DFT results

Compound  Symmetry  Case  Method  Result
Ti6RhCu  I4/mmm  (100) surface, 8.5 Å film  DFT-LDA  D(E) averaged from about 0.2 eV below to about 0.2 eV above E_F 1.398 states/eV per atom
monoclinic Sc₆PAs₅  C2/m  (010) facet, 11.4 Å thin film  DFT-LDA  D(E) averaged from about 0.2 eV below to about 0.2 eV above E_F 0.258 states/eV per atom
tetragonal LaYBi  P4/nmm  (100) facet, 11.5 Å thin film  BEEF-vdW  D(E) averaged from about 0.2 eV below to about 0.2 eV above E_F 1.418 states/eV per atom
MgCuS2  P3m1  (11-20) surface, 5.7 Å film  DFT (PBEsol)  D(E) averaged from about 0.2 eV below to about 0.2 eV above E_F 0.846 states/eV per atom
cubic Ra₂LuMoO₆  Fm-3m  (110) facet, 5.9 Å thin film  r2SCAN+D3(BJ)  D(E) averaged from about 0.2 eV below to about 0.2 eV above E_F 0.535 states/eV per atom
orthorhombic Ca₂Ni  Cmcm  -  DFT-LDA  D(E) averaged from about 0.2 eV below to about 0.2 eV above E_F 0.700 states/eV per atom
Hf5Zr2N2  C2/m  (010) surface, 6.6 Å film  DFT (PBEsol)  D(E) averaged from about 0.2 eV below to about 0.2 eV above E_F 0.857 states/eV per atom
orthorhombic Fe₂Pt₃Al  Cmmm  (010) facet, 5.8 Å thin film  rVV10+SOC  D(E) averaged from about 0.2 eV below to about 0.2 eV above E_F 0.766 states/eV per atom; maximum atom-resolved spin moment 3.047 μB; maximum absolute local orbital moment 0.076 μB